formula  space group  system  functional  remark  average electron effective mass [m_0]
In4Se3S  -  sheet  GGA-PBEsol  -  0.19
tetragonal Sn2LaNaO6  P4/mmm, no. 123  -  GGA-PBEsol  -  0.22
orthorhombic Sn2PbCaO6  Pmm2, no. 25  cell parameters taken from CaPbZr2O6  r²SCAN  -  0.25
hexagonal lithium antimonide  -  -  PBE+D3(BJ)  -  0.25
Pb2TiHfO6  Pmm2  -  optB88-vdW  doubtful  1.10
monoclinic YLa3O6  Pm, no. 6  (001)-plane biaxial strain: -1%  GGA-PBEsol  -  1.19
NaCuCl2  R-3m  on the lattice of NaCuBr2  LDA  -  0.32
Cd3Ga2SiO8  Cm  -  r²SCAN  -  0.24